Y substituting for Ga at the 180° domain wall on (11$\bar{2}$0) in wurtzite GaN, armchair-oriented inversion boundary, net defect charge 0 e, 114 Å² of interface per defect
functional: r2SCAN+rVV10
remark: not checked against measurements
energy of attraction between the defect and the domain wall (negative if they repel): 0.128 eV
absolute energy difference between the two domains: 0.000 eV

polar orthorhombic Pca2₁ Hf$_{0.5}$Zr$_{0.5}$O$_2$ with Y on an Hf site paired with a vacant O site at the 180° domain wall on (110), flipped tetragonal pattern, in-register polar layers, cation layers alternate along c, pair at (0, 0, 0) and (0.25, -0.25, 0.25) of nonpolar parent cell, total charge +1, O site CN 3, DW area 74 Å²/pair
functional: PBEsol on r2SCAN+rVV10 geometries
remark: not checked against measurements; uncorrected for its images' field, which can attract the wall
energy of attraction between the defect and the domain wall (negative if they repel): 0.918 eV
absolute energy difference between the two domains: 0.000 eV

Ta substituting for Hf paired with N substituting for O at the 180° DW on (100) in polar o-HfO$_2$ (Pca21), tetragonal pattern inverted, polar layers in register, defect in charge state 0 at (0, 0, 0) and (0.25, -0.25, 0.25) (non-polar parent cell), 3-fold O site, wall coverage 1 per 51 Å²
functional: PBEsol on r2SCAN+rVV10 geometries
remark: not checked against measurements; the wall slides freely from some places
energy of attraction between the defect and the domain wall (negative if they repel): 0.089 eV

W dopant on the Hf site at the 180° (100) domain wall in orthorhombic Pca2_1 HfO$_2$, tetragonal mode flipped across the wall, polar layers aligned, charge state +2, fractional position (0, 0, 0) in the non-polar parent cell, 1 defect per 51 Å² of wall
functional: r2SCAN+rVV10
remark: not checked against measurements; uncorrected for its images' field, which can attract the wall
energy of attraction between the defect and the domain wall (negative if they repel): 0.157 eV
absolute energy difference between the two domains: 0.003 eV